Computed values

- Al$_{3}$LuLa$_{2}$O$_{9}$ (Cmmm): SevenNet-0 (machine-learned potential) V/N 10.7 Å³ per atom
- MoW$_{2}$O$_{9}$ (P$\bar{3}$m1), under uniaxial strain of -0.8% in the [0001] direction: DFT (PBEsol) (remark: doubtful: the gap is so narrow that the bands may be inverted) hole effective mass (harmonic mean over directions) 1.679 m_e